With r²SCAN, we obtain for NaCrPu2N4 (Cmcm) a formation energy of -1.04 eV per atom.
Calculations on C16H9ClO4 (P-1) with r2SCAN+rVV10 yield a formation energy of -0.22 eV per atom.
With r2SCAN+U, we obtain for monoclinic radium strontium neptunium oxide Ra2SrNpO6 (P21/c, monoclinic) a formation energy of -3.19 eV per atom.
Calculations on orthorhombic Ti2MnIr2AuGa2 (Pmm2, orthorhombic) with r²SCAN yield a formation energy of -0.58 eV per atom.